First-principles data

- MgCd₅S₂Te₄ (space group Cm, monoclinic), V(Te) (q = 0) center (site 3 of 4), 24-atom cell: evGW0@PBEsol calculated widest gap near the Fermi level 1.379 eV, calculated gap between filled and empty levels 1.379 eV